Task: estimate the PBEsol result for a neutral Ni vacancy (3-fold site) in Ni₂₀Fe₃B₆ (Fm3̄m) (supercell of 29 atoms).
Answer: average DOS within approximately ±0.4 eV of the Fermi level 0.799 states/eV per atom, spin polarization ratio near the Fermi energy -25.25 %, net spin magnetisation per cell 12.1 μ_B and largest single-site spin moment (m_max) 3.190 μ_B

Q: What does mBEEF give for RhLa₆Te₂ (P6̄2m)?
A: The average DOS within approximately ±0.4 eV of the Fermi level is 1.018 states/eV per atom.

Task: estimate the optPBE-vdW result for Pd₂PtHf (P4/mmm) (remark: doubtful: the average over energy may be far from the value at the Fermi level itself, and can even change the other way).
Answer: average DOS within approximately ±0.4 eV of the Fermi level 0.414 states/eV per atom

Task: estimate the r2SCAN+D3(BJ)+SOC result for Hf₅C₃Sn₂ (P1̄).
Answer: average DOS within approximately ±0.4 eV of the Fermi level 0.263 states/eV per atom

Task: estimate the PBEsol result for NiNb₃Se₆ (P6₃22) (remark: not the ground state).
Answer: average DOS within approximately ±0.4 eV of the Fermi level 0.622 states/eV per atom, spin polarization ratio near the Fermi energy -0.65 % and largest single-site spin moment (m_max) 0.532 μ_B

Task: estimate the LDA result for a substitutional Ge impurity at the Sn site in Sn₂Mo (I4/mcm) (substitution level 1/16).
Answer: average DOS within approximately ±0.4 eV of the Fermi level 0.439 states/eV per atom

Task: estimate the PBEsol result for a neutral Sc vacancy in ScCoH3 (Cmcm) (40-atom cell) (remark: doubtful: the average over energy may be far from the value at the Fermi level itself, and can even change the other way).
Answer: average DOS within approximately ±0.4 eV of the Fermi level 0.263 states/eV per atom

Q: What does LDA give for Ge₃C₂ (I4̄m2)?
A: The average DOS within approximately ±0.4 eV of the Fermi level is 0.101 states/eV per atom.

Q: What does HSE06 give for a neutral O vacancy (3-fold site) in PdScLa₂O₆ (C2/m) (supercell of 30 atoms) (remark: doubtful: the average over energy may be far from the value at the Fermi level itself, and can even change the other way)?
A: The average DOS within approximately ±0.4 eV of the Fermi level is 0.174 states/eV per atom.

Q: What does HSE06 give for AuPdZr₄ (P4/mmm)?
A: The average DOS within approximately ±0.4 eV of the Fermi level is 0.484 states/eV per atom.

Q: What does LAK give for a neutral C interstitial defect in GaIn₂Mg₆ (P6̄2m) (supercell of 27 atoms) (remark: doubtful)?
A: The average DOS within approximately ±0.4 eV of the Fermi level is 0.330 states/eV per atom.

Q: What does r2SCAN+rVV10 give for CoCrTi₂ (P4/mmm)?
A: The average DOS within approximately ±0.4 eV of the Fermi level is 0.903 states/eV per atom.

Q: What does r2SCAN give for SnGa₃Al₂Ag₂Ba₂ (C2)?
A: The average DOS within approximately ±0.4 eV of the Fermi level is 0.366 states/eV per atom and the enthalpy of mixing ΔH_mix from the Imm2 end members BaAgAlGa₂ and BaAgAlSn₂ is -14.80 meV atom⁻¹.

Task: estimate the r2SCAN result for Cu₅AuPt₆ (Immm).
Answer: average DOS within approximately ±0.4 eV of the Fermi level 0.961 states/eV per atom

Q: What does optB88-vdW give for Bi₂PdZr₆ (P31m)?
A: The average DOS within approximately ±0.4 eV of the Fermi level is 0.817 states/eV per atom.

Q: What does HSE06 give for a neutral Pd antisite on the Fe site (next to 3 Fe, 8 Ni and 1 Pd) in Ni₇PdFe₄ (P1̄) (supercell of 24 atoms)?
A: The average DOS within approximately ±0.4 eV of the Fermi level is 0.293 states/eV per atom, the spin polarization ratio near the Fermi energy is -31.50 %, the net spin magnetisation per cell is 35.03 μ_B and the largest single-site spin moment (m_max) is 3.424 μ_B.